DFT results

## HfTi7Zn4N4 in Aem2, dopants far apart
DFT-r2SCAN results
shortest distance between the two Hf atoms: 5.167 Å

## Pt12HfIn7 in P3m1, middle pair
DFT-r2SCAN results
shortest distance between the two Hf atoms: 4.173 Å

## Hf2Zr16Zn3N3 in P-1, dopants far apart
DFT-r2SCAN results
shortest distance between the two Hf atoms: 4.447 Å